In the lab, Mg2Sn (calcium fluoride structure, Fm-3m) shows a formation enthalpy of -78 kJ/mol. At the DFT (r2SCAN) level, Ni2In-type dimagnesium stannide (P63/mmc) shows an E_form of 0.00 eV per atom.
According to r2SCAN+SOC, Ca2AsSb2 (Immm) has an E_form of -0.88 eV per atom.
At the DFT-PBEsol level, tetragonal RuPdSrGe2 (I-4m2) shows an E_form of -0.63 eV per atom.
According to SOGGA11, hexagonal Al2Cu4HfCa (P-6m2) has an E_form of -0.28 eV per atom.
According to PET-MAD-S 1.6+D3(BJ) (machine-learned potential), tetragonal Al2GaScN4 (P-42m) has an E_form of -1.43 eV per atom.
At the vdW-DF-C09 level, Pt2Mo-type Ni2V shows an E_form of -0.28 eV per atom.
According to SOGGA, tetragonal AlPtTa (I4mm) has an E_form of -0.67 eV per atom.
According to DFT (r2SCAN), tetragonal W2ZrTiSi2 (I4mm) has an E_form of -0.50 eV per atom.
According to WC, cubic Sr3SbBr3 (Pm-3m) has an E_form of -1.87 eV per atom.
According to OFR2, rhombohedral Mo2Si3C5 (R3m) has an E_form of 0.05 eV per atom.
At the DFT (r2SCAN) level, tetragonal AgAuPtY (I-4m2) shows an E_form of -0.69 eV per atom.
According to hybrid DFT (HSE06), TiAlB4 (P6/mmm) (1 + 1 superlattice) (remark: doubtful: it includes the strain energy of another functional's geometry) has an E_form of -0.53 eV per atom.
According to hybrid DFT (HSE06), rhombohedral WZn2MgO6 (R3) has an E_form of -2.02 eV per atom.
At the TM level, orthorhombic PtCo5 (Cmmm) (remark: doubtful: it includes the strain energy of another functional's geometry) shows an E_form of -0.02 eV per atom.
According to DFT (r2SCAN), monoclinic SnCaSr2Te3Se (Pm) has an E_form of -1.60 eV per atom.
At the MACE-MPA-0 (machine-learned potential) level, rhombohedral ZnCuNiSr (R3m) shows an E_form of -0.19 eV per atom.
According to SCAN, orthorhombic Au6Mg3Ca2Li (Cmmm) (remark: doubtful: it includes the strain energy of another functional's geometry) has an E_form of -0.78 eV per atom.
According to optB88-vdW, tetragonal Al2AuAgLa8 (I4/mmm) (remark: doubtful: it includes the strain energy of another functional's geometry) has an E_form of -0.31 eV per atom.
According to SCAN+rVV10, orthorhombic VClBr3 (Pmn21) has an E_form of -1.21 eV per atom.
According to DFT-PBEsol, Al5GaSn (P4/mmm) has an E_form of 0.13 eV per atom.
At the PET-OMat-S (machine-learned potential) level, orthorhombic GaZnAgTi (Pmmm) shows an E_form of -0.19 eV per atom.
According to DFT-PBEsol, rhombohedral GaCuSi2O6 (R32) has an E_form of -1.93 eV per atom.
At the MS2 level, trigonal lithium hexafluorotitanate (P-31m) shows an E_form of -3.27 eV per atom.
At the DFT (LDA) level, rhombohedral PbPt2Zr2Si (R3m) (remark: doubtful: it includes the strain energy of another functional's geometry) shows an E_form of -0.90 eV per atom.
At the MS1 level, trigonal InAl5As6 (P-31m) shows an E_form of -0.21 eV per atom.
At the SCAN level, tetragonal Al2GaPAs2 (I-4m2) (remark: doubtful: it includes the strain energy of another functional's geometry) shows an E_form of -0.57 eV per atom.
Experimentally, MnSn2 (tetragonal, I4/mcm) has a formation enthalpy of -27.4 kJ/mol (298 K). According to PET-OMat-S (machine-learned potential), MnSn2 (P4/mmm) (remark: not the ground state) has an E_form of 0.15 eV per atom.
According to hybrid DFT (HSE06), rhombohedral InGaS2 (R3m) has an E_form of -0.47 eV per atom.
At the DFT (LDA) level, tetragonal Ca2SrNSb (P4/mmm) shows an E_form of -1.21 eV per atom.
According to DFT (LDA), BiAlSe3 (R3m) has an E_form of -0.54 eV per atom.
According to DFT (r2SCAN), orthorhombic HfSi2GeO8 (Cmm2) has an E_form of -2.70 eV per atom.
According to DFT-PBEsol, Na2Ag2Br3I (C2) has an E_form of -0.95 eV per atom.